Computed values

AsH3 adsorbed on amorphous HfO2 with 6.7 F per nm², coverage 0.84 per nm², intact by r2SCAN+rVV10 (remark: not checked against measurements; one small patch, and a learned potential made the glass; the surface is metastable, as it has a lower form; a bond of the surface opens) -> electronic adsorption energy ΔE_ads, exothermic negative -0.72 eV
amorphous In-Ga-Zn-O (In:Ga:Zn = 3:2:1), O atom (of a hydroxyl; neighbours In at 2.15 Å (which has 6 O), In at 2.19 Å (5 O), Zn at 2.42 Å (5 O); H at 0.985 Å; 0.98 Å from the defect) at interstitial H (charge +1; as a hydroxyl; nearest metals In at 2.4 Å, In at 2.6 Å, Ga at 2.6 Å, Ga at 2.6 Å and Zn at 2.7 Å), 1 eV broadening, energy scale calibrated to ZnO's measured peak by LAK with a full core hole on r2SCAN geometries (remark: such values missed their lab check; a learned potential made the glass) -> oxygen K-edge photoabsorption onset (defined by σ reaching 0.25 Mb) 533.47 eV, O K-edge XAS intensity-weighted average energy (IWAE, 528–548 eV) 539.09 eV, oxygen K-edge absorption peak energy (1st of 3 peaks) 535.3 eV, energy position of oxygen K-edge XANES peak 2 of 3 538.1 eV, oxygen K-edge NEXAFS peak position (3rd peak out of 3) 539.8 eV
the gas-phase insertion GeH4 + SiF2 → GeH3SiHF2 by transition-state theory with Eckart tunneling on CCSD(T)//ωB97X-D3(BJ) (remark: the same calculation in ωB97M-V missed its lab check on rates; may be far slower at low pressure; its basis overbinds saddles with such heavy atoms, so the barrier is probably too low) -> log10 of the bimolecular rate constant in cm³/(molecule·s) at 100 °C (high-pressure limit) -31.9, log10 of the bimolecular rate constant in cm³/(molecule·s) at 200 °C (high-pressure limit) -27.8, log10 of the bimolecular rate constant in cm³/(molecule·s) at 300 °C (high-pressure limit) -25.1, log10 of the bimolecular rate constant in cm³/(molecule·s) at 400 °C (high-pressure limit) -23.2
amorphous Al2O3 on amorphous InGaZnO4, O vacancy with added N (charge +4; spin moment 1 μB; 1.5 Å into the amorphous Al2O3 from the interface; nearest its centre are N at 0.0 Å, O at 1.3 Å and O at 1.3 Å) in a stack by PBEsol on HSE06 geometries (remark: atoms' shifts narrowly missed their lab check; one small model of the interface; includes a wider rearrangement of the stack; an unsure alignment; atoms move off their sites) -> initial-state O 1s core-level shift (CLS) in binding energy due to the defect for a single atom at 1.3 Å from its centre (lower in value of 2 inequivalent sites there) 2.03 eV, initial-state O 1s BE shift due to the defect for the atom with the higher of 2 distinct values 1.3 Å from its center 2.52 eV, defect-induced In 3d core-level binding-energy shift without final-state effects, for an individual atom 2.2 Å from the defect centre 0.67 eV, defect-induced Al 2p core-level binding-energy shift without final-state effects, for an individual atom 2.7 Å from the defect centre 0.39 eV, defect-induced Al 2p core-level binding-energy shift without final-state effects, for an individual atom 2.8 Å from the defect centre 0.99 eV, defect-induced O 1s core-level binding-energy shift without final-state effects, for an individual atom 2.9 Å from the defect centre -0.22 eV
gas-phase dissociative electron attachment e⁻ + Si(OMe)3(Me-amd) → Si(OMe)2(Me-amd) + OCH3⁻, Me-amd: N,N'-dimethylacetamidinato by r2SCAN-D4//ωB97X-D3(BJ) (remark: not checked against measurements) -> thermochemical reaction threshold ΔE(0 K) 3.04 eV
amorphous In-Ga-Zn-O (In:Ga:Zn = 1:3:2), Zn atom (bonded to 5 O; 3.34 Å from the defect) at an O vacancy holding one H (charge +1; as H on metal; the missing O was bonded to 2 Ga and 1 Zn; nearest metals Ga at 1.8 Å, Ga at 1.9 Å, Zn at 2.2 Å, Ga at 2.9 Å and Zn at 3.4 Å) by r²SCAN (remark: such values missed their lab check; a learned potential made the glass) -> ⁶⁷Zn quadrupolar coupling constant C_Q -15.6 MHz, electric field gradient asymmetry parameter 0.74
rock salt Al0.67Sc0.33N with Mg on 4.17% of the cation sites and Si on 4.17% of the cation sites, stress-free, one quasi-random Al28Sc16Si2Mg2N48 cell by r2SCAN+rVV10 -> mean net Bader charge of Al 2.52 e, mean net Bader charge of Sc 1.89 e, mean net Bader charge of Mg 1.71 e, mean net Bader charge of Si 3.07 e, mean net Bader charge of N -2.30 e
O segregated to the Σ3 (112)[11̄0] coherent twin STGB in body-centred cubic W, interstitial, 8.13 solute atoms per nm² by r2SCAN + Landauer transport (remark: this method missed its lab check on pure metals' clean boundaries; may not be converged) -> solute contribution to the specific grain boundary resistance 0.631 fΩ m², Sharvin-corrected specific resistance 1.63 fΩ m², mean electron reflection probability 57.7 %, area-normalised Landauer conductance, G/A 0.3546 ×10¹⁵ S/m²
a parallel bilayer of GaS sliding from AbbA BccB to AbbA CaaC stacking, at -4% biaxial strain, sites lettered from the bottom, anions in capitals by r2SCAN+rVV10 (remark: not checked against measurements) -> single-layer 2D elastic constant C11 127.3 N/m, single-layer 2D elastic constant C12 35.8 N/m
amorphous Ga-Zn oxide (Ga:Zn = 1:5), O atom (bonded to 4 Zn; 3.57 Å from the defect) at interstitial H (charge +1; as a hydroxyl; nearest metals Zn at 2.4 Å, Zn at 2.5 Å, Zn at 2.6 Å, Zn at 2.8 Å and Zn at 2.8 Å) by r²SCAN (remark: such values missed their lab check; a learned potential made the glass) -> C_Q(¹⁷O) -2.36 MHz, electric field gradient asymmetry parameter 0.76
the reaction MoF6* → MoF5* + F* on Mo(110) precovered with 23.2 B per nm², 1.12 nm² cell by harmonic transition-state theory on r2SCAN+rVV10//rev-vdW-DF2 (remark: the same calculation in rev-vdW-DF2 missed its lab check on clean surfaces' barriers; only an estimate, as no saddle converged) -> base-10 logarithm of the forward reaction rate constant in s⁻¹ at 200 °C 11.0, base-10 logarithm of the forward reaction rate constant in s⁻¹ at 300 °C 11.4, base-10 logarithm of the forward reaction rate constant in s⁻¹ at 400 °C 11.6, log10 of the reactive sticking probability at 300 °C 0.0
amorphous In-Ga oxide (In:Ga = 3:1), In atom (with a share of the trapped electrons; neighbours O at 2.15, 2.19, 2.23, 2.25 and 2.51 Å; nearest metal Ga at 2.87 Å; 5.15 Å from the defect) at interstitial H (charge -1; as a hydroxyl; nearest metals In at 2.4 Å, In at 2.6 Å, In at 2.8 Å, In at 2.8 Å and In at 3.5 Å) by r²SCAN (remark: such values missed their lab check, which had only other elements; a learned potential made the glass; it may ionize in a larger cell; metals trap two of the electrons, and in HSE06 such forms are almost never as stable as charge +1; includes a lasting rearrangement of the glass) -> quadrupole coupling constant C_Q of ¹¹⁵In -207 MHz, electric field gradient asymmetry parameter 0.86
Ti-O bond breaking by HF₂⁻(aq) in TiO₂ modeled as a Ti(OH)₃-OTi(OH)₃ cluster, 2 further explicit waters, etchant at 1 mol/L, a path on which the metal first binds the new group by ωB97M-V/SMD//B3LYP-D4 (remark: this method missed its lab check; includes the metal's uptake of water; the metal may hold too few waters; forms with a further bridge, which can be much lower, were left out) -> complexation free energy at 25 °C (reactant complex minus separated reactants) 0.4 kJ/mol, ΔG_TS1 referenced to the separate reactants (Ti–F bond making and H transfer, T = 25 °C) 9.5 kJ/mol, free energy of intermediate 1 (bond not yet cleaved, new ligand other than water bound to the metal) at 25 °C with respect to the separated reactants -29.4 kJ/mol, ΔG of TS2 vs. separated reactants (Ti–F formation, 25 °C) -11.7 kJ/mol, G_rel of intermediate 2 after coordination of a new non-water ligand to the metal and before bond cleavage (25 °C, reference: separated reactants) -49.9 kJ/mol, ΔG(separated reactants → Ti-O cleavage TS3) at 25 °C -10.1 kJ/mol
amorphous In-Ga-Zn-O (In:Ga:Zn = 1:4:1), O atom (bonded to 2 Ga and 1 Zn; 3.44 Å from the defect) at an O vacancy (charge +2; the missing O was bonded to 3 Ga; nearest metals Ga at 1.6 Å, Ga at 2.3 Å, Ga at 3.0 Å, Ga at 3.2 Å and Ga at 3.3 Å) by HSE06 on r2SCAN geometries (remark: such values missed their lab check; a learned potential made the glass; includes a lasting rearrangement of the glass) -> C_Q(¹⁷O) 6.38 MHz
InGaZnO₄ (amorphous, quench rate = 3 K/ps), Ga atom (with a share of the trapped electrons; neighbours O at 1.86, 1.91 and 1.95 Å; nearest metal Ga at 2.35 Å; 1.95 Å from the defect) at an O vacancy holding one H (charge -1; as H on metal; the missing O was bonded to 3 Ga; nearest metals Ga at 1.7 Å, Ga at 2.0 Å, Ga at 2.2 Å, Ga at 3.0 Å and Zn at 3.3 Å) by HSE06 on r2SCAN geometries (remark: such values missed their lab check; a learned potential made the glass; metals trap two of the electrons, and in HSE06 such forms are almost never as stable as charge +1) -> C_Q(⁷¹Ga) -36.3 MHz, electric field gradient asymmetry parameter 0.35
reaction Zr(CH3)2(Cp)* → Zr(CH3)(Cp)* + CH3* on Al-terminated D023-ZrAl3(110) by rev-vdW-DF2 (remark: this method puts whole depositions too far uphill) -> energy change of the surface reaction, each species adsorbed on its own -0.38 eV
α-cristobalite SiO2(101) with 4.9 single silanols per nm², O atom (in C2H7O3Si; bonded to 2 O) of the adsorbed product of the step O-SiHMe2* + O3 → O-SiMe2(OOOH)* (earlier: SiH2Me2 binds at O-H and loses H as H2), coverage 0.61 per nm² by PBEsol ΔSCF on r2SCAN+rVV10 geometries (remark: its lab check passed, but had no case like this; the product may have lower forms; less sure, as electrons probably drifted into a level that the hole pulls down) -> O 1s core ionization energy (relative to the vacuum level of the surface with no adsorbate, calibrated using one experimental peak) 540.70 eV, O 1s CLS relative to the substrate component 2.75 eV
the second intermediate in the aqueous cleavage of the Ge-N bond of GeF3-NH2 (a cluster model of the oxidised surface of a nitride of Ge) by HCl, 3 further explicit waters, etchant at 1 mol/L, its parts already together, associative path; at this point: adduct by B3LYP-D4/C-PCM -> length of the Ge–N bond to the leaving group 1.934 Å, interatomic distance between Ge and Cl in the new bond 2.168 Å, bond angle between the newly attached and departing groups 121 °
RhCl₂* → RhCl* + Cl* on Al/Rh-terminated RhAl(110) with 7.9 preadsorbed CH per nm², 1.01 nm² cell by rev-vdW-DF2 (remark: the barrier may be too high, as the path starts above the reactants' lowest state; the saddle has no imaginary mode on a rigid slab; the surface itself rearranges; the layer rearranges into a higher form than its reference, and a lower one may exist; the search may have missed a lower arrangement of the layer; the barrier may be too low, as DFT didn't follow the whole path) -> transition-state Rh–Cl bond length for the bond being broken 2.87 Å, net adsorbate charge at the transition state from Bader analysis -1.80 e, zero-point vibrational energy correction to the forward reaction barrier -0.01 eV
one Br atom on free-standing monolayer h-BN, four-atom hole around one N (that N and its three neighbours removed), where it lands by rev-vdW-DF2 on r2SCAN+rVV10 geometries (remark: bonds of the sheet break open) -> total magnetic moment 1 Bohr magnetons, magnitude of the strongest oppositely oriented atomic moment, PAW-sphere integration 0.40 Bohr magnetons, max. local moment magnitude (PAW sphere) 0.42 Bohr magnetons
amorphous In-Zn-O with In:Zn = 5:1, O atom (bonded to 3 In at 2.12 to 2.16 Å), defect-free, quenched sample 3 by r²SCAN (remark: such values missed their lab check; a learned potential made the glass) -> C_Q(¹⁷O) 2.58 MHz, electric field gradient asymmetry parameter 0.70
rutile-structured TiO₂ with Ti-site co-substitution of 2 Ga and 1 Mo per 16-f.u. supercell, lowest arrangement found, stress-free, space group Fmm2, the ideal rutile cell's axes a ≤ b by DFT-LDA (remark: not checked against measurements) -> cell parameter a 4.559 Å, b lattice parameter 4.559 Å, cell parameter along the c axis 2.920 Å, unit-cell volume per formula unit (V/Z) 30.35 Å^3, max. cell-angle deviation from 90° 0.4 °
amorphous Si₃N₄ surface with 4.3 F/nm² and 4.3 NH/nm², etch step (*N)2SiF2 + H(g) → (*N)SiHF2 + *N• (H• breaking the Si-N back bond, from the Si side; once the site has reacted with 1 HF), at a site with one Si that starts bonded to F at 1.58, F at 1.58, N at 1.72 and N at 1.74 Å, whose 1.74 Å bond breaks, 1.16 nm² cell by r2SCAN+rVV10 (remark: its edge-sharing tetrahedra may be unusually reactive; one patch of a glass that a learned potential made; one site of one small amorphous model; the surface is metastable, as it has a lower form) -> ZPE(product) − ZPE(separated reactants) 0.20 eV
Ta diffusion along the coincidence interface of Mo(001) with TiN(001), matched at 8:9 surface cells, rotated by 45°, TiN strained by -0.7% and -0.7% by GGA-PBEsol (remark: the same calculation in r2SCAN missed its lab check; an idealized interface) -> substitutional tantalum energy relative to the most stable tantalum state there 0.00 eV, excess energy of the Ta_Mo–V_Mo defect complex over the most favorable Ta state there 0.87 eV, relative energy of the Ta interstitial or interstitialcy, referenced to the most stable Ta state there 2.00 eV
m-ZrO₂, complex of germanium incorporated on the zirconium sublattice and titanium incorporated on the zirconium sublattice (Ge_Zr–Ti_Zr), charge +1, spin 1/2, about C1 symmetry, nucleus: Zr with 7 O at 2.02 to 2.32 Å, 2.23 Å from the atom with the most spin by PBEsol on HSE06 geometries (remark: a lower, rearranged state exists; the isotropic part is numerically unsure by about 3 MHz; the isotropic part lacks core polarization) -> ⁹¹Zr Fermi contact term A_iso 5.62 MHz
amorphous In-Ga-Zn-O (In:Ga:Zn = 2:3:1), In atom (neighbours O at 2.06, 2.19, 2.21 and 2.39 Å; H at 1.77 Å; nearest metal Zn at 3.18 Å; 1.72 Å from the defect) at an O vacancy holding one H (charge +1; as H on metal; the missing O was bonded to 1 In, 1 Ga and 1 Zn; nearest metals In at 1.7 Å, Zn at 2.1 Å, Ga at 2.4 Å, In at 3.2 Å and In at 3.4 Å) by r²SCAN (remark: such values missed their lab check, which had only other elements; a learned potential made the glass; includes a lasting rearrangement of the glass) -> quadrupole coupling constant C_Q of ¹¹⁵In -369 MHz, electric field gradient asymmetry parameter 0.49
B/La co-doped rocksalt AlN with 8.33% B and 8.33% La on the cation sites, stress-free, one quasi-random Al40B4La4N48 cell by HSE06 on r2SCAN+rVV10 geometries (remark: this method missed its lab check) -> theoretical VBM–CBM gap (counting any defect levels) 4.0 eV
4H-SiC (space group P6₃mc, No. 186), complex of chlorine incorporated on the carbon sublattice and a native carbon interstitial (Cl_C–Cᵢ), on the hexagonal site of C, net spin 1 μB at charge 0 and 0 μB at charge -1 by HSE (remark: it has rearranged away from the named sites) -> generalized coordinate change ΔQ, charge states 0/-1 0.81 amu^½ Å, largest single-atom relaxation between charge states 0 and -1 0.07 Å
hydroxylated (010) surface of β-Ga₂O₃ with OH densities of 5.8 nm⁻² (terminal) and 5.8 nm⁻² (bridging), S atom (in CH3O3S; bonded to 3 O and C; accepting an H bond from O) of the adsorbed product of the step OH* + MeSO3H → O3SMe* + H2O, coverage 0.73 per nm² by r2SCAN ΔSCF on r2SCAN+rVV10 geometries (remark: not checked against measurements; the product may have lower forms) -> S 2p3/2 BE shift relative to S coordinated to 3 O and one C in methanesulfonic acid (MSA) vapor -1.42 eV, initial-state part of the S 2p3/2 shift (relative to S bonded to 3 O and C in gaseous MeSO3H) -0.10 eV, final-state (screening) part of the S 2p3/2 shift (relative to S bonded to 3 O and C in gaseous MeSO3H) -1.32 eV
reaction SiH₂Cl₂* → SiH₂Cl* + Cl* on Ni/Si-terminated NiSi(111) precovered with 6.9 Cl per nm², 1.16 nm² cell by harmonic transition-state theory on rev-vdW-DF2 (remark: this method missed its lab check on clean surfaces' barriers) -> base-10 logarithm of the forward reaction rate constant in s⁻¹ at 200 °C -2.3, base-10 logarithm of the forward reaction rate constant in s⁻¹ at 300 °C -0.1, base-10 logarithm of the forward reaction rate constant in s⁻¹ at 400 °C 1.6, common logarithm of the reaction probability per surface collision from the gas phase at 300 °C, layer blocking not included -13.0
gaseous Mo(NtBu)2Cl2, name: bis(tert-butylimido)dichloromolybdenum by binary-encounter-Bethe (BEB) theory on G0W0 levels//ωB97X-D3(BJ) (remark: not checked against measurements) -> ionization rate constant Kiz for Maxwellian electrons at Te = 2 eV 8.4e-16 m³/s, ionization rate constant Kiz for Maxwellian electrons at Te = 3 eV 7.3e-15 m³/s, ionization rate constant Kiz for Maxwellian electrons at Te = 5 eV 5e-14 m³/s, ionization rate constant Kiz for Maxwellian electrons at Te = 10 eV 2.7e-13 m³/s
a-TeO₂, reaction Te-O + H2O → Te-OH + H-O of one molecule with one Te-O bond, lowest found in a search over such bonds by r2SCAN+rVV10 (remark: barely checked against measurements; a learned potential made the glass; probably about 0.2 eV too low, to judge by coupled cluster on molecules; the molecule may have easier ways to react; a higher saddle may lie on the way) -> energy of the transition state with respect to the separated reactants (free molecule and glass) 0.05 eV